DFT results

1. tetragonal ZnBeGe$_2$N$_4$ (space group #82): DFT (r2SCAN) D$_{calc}$ 5.56 g/cc, decomposition energy (negative if stable) 37 meV per atom, cohesion energy 4.51 eV per atom
2. Sc2Ni2In (space group P4/mbm), species: O2: DFT (r2SCAN) exothermicity of the O$_2$ uptake reaction 11.75 eV per molecule, first-step gravimetric O$_2$ capacity 3.7 %
3. orthorhombic EuNiN (space group #62), neutral nitrogen vacancy defect ($\mathrm{Vac_{N}}$), under nitrogen-rich conditions: DFT (r2SCAN) ΔE$_f$ 2.70 eV
4. tetragonal CaThV$_2$O$_8$ (space group #119): r2SCAN+U net magnetization 0.00 μ_B/atom